Simulation summary

formula	symmetry	theory	result
hexagonal HfCuSn	#186	r2SCAN+SOC	density of states within about 0.2 eV of the Fermi level 0.351 states/eV per atom
HfPd2Al	P63/mmc	DFT-PBEsol	energy of formation -0.84 eV per atom